With HSE06 (relaxed in HSE06), we obtain for vacant O site in low-density amorphous InGaZnO4 (mass density 5.53 g/cm³) (EF at the CBM, referenced to ½O2) (remark: a learned potential made the glass; not checked against measurements) a sample-to-sample standard deviation of the sum of the lowest formation energy and the long-range migration barrier, charge state +2 of 0.14 eV.